| Formula | Space group | Functional | Result |
|---|---|---|---|
| AgHg2GaS4(110) surface | Pmn2_1 | r²SCAN+rVV10 | surface formation energy 0.34 J m⁻² |
| LaSeI | Pmmn | r²SCAN | mean atomic volume 42.8 Å3/atom |